Simulation summary

Y2(CN2)3 [C2/m], interstitial N
functional: r2SCAN with HSE06 band edges
number of singly occupied orbitals in the +2 charge state: 1
number of singly occupied orbitals in the +1 charge state: 0.00
number of singly occupied orbitals in the 0 charge state: 1
number of singly occupied orbitals in the -1 charge state: 0.00
number of singly occupied orbitals in the -3 charge state: 0.00

monazite-type SrSeO4, N substitutional on O, on the 4e position, fractional coordinates 0.33, 0.61, 0.02
functional: r2SCAN with HSE06 band edges
remark: further charges may be stable
number of singly occupied orbitals in the +3 charge state: 0.00
number of singly occupied orbitals in the +1 charge state: 0.00
number of singly occupied orbitals in the 0 charge state: 1
number of singly occupied orbitals in the -1 charge state: 0.00

ZnGa2GeN4 [I-42m], Zn vacancy
functional: r2SCAN with HSE06 band edges
number of singly occupied orbitals in the -1 charge state: 1
number of singly occupied orbitals in the -2 charge state: 0.00

LiCaYBr6 (lithium calcium yttrium bromide) [P-31c], La substitutional on Ca
functional: r2SCAN+rVV10 with HSE06 band edges
remark: further charges may be stable
number of singly occupied orbitals in the +1 charge state: 0.00
number of singly occupied orbitals in the 0 charge state: 1

orthorhombic antiperovskite Ca3AsN, As vacancy defect
functional: r2SCAN with HSE06 band edges
remark: further charges may be stable
number of singly occupied orbitals in the +2 charge state: 1
number of singly occupied orbitals in the +1 charge state: 0.00

scheelite SrWO4, W vacancy defect
functional: r2SCAN with HSE06 band edges
number of singly occupied orbitals in the -6 charge state: 0.00

inverse spinel MgGa2O4 [Imma], O interstitial
functional: r2SCAN with HSE06 band edges
remark: further charges may be stable
number of singly occupied orbitals in the +1 charge state: 1
number of singly occupied orbitals in the 0 charge state: 0.00
number of singly occupied orbitals in the -2 charge state: 0.00

CsErCdTe3 [Cmcm], Te vacancy, site 8f at 0 0.38 0.54
functional: r2SCAN+rVV10 with HSE06 band edges
remark: further charges may be stable
number of singly occupied orbitals in the +2 charge state: 0.00
number of singly occupied orbitals in the +1 charge state: 1
number of singly occupied orbitals in the 0 charge state: 0.00